Calculated properties

r2SCAN+U run on FeAu2InO6 [#15] finished: EFG Vzz (Au) = 10.7 ×10²¹ V/m², EFG asymmetry parameter η at the Au site = 0.50, magnitude of CQ(Au) = 141 MHz, highest ν_NQR(Au) = 73.4 MHz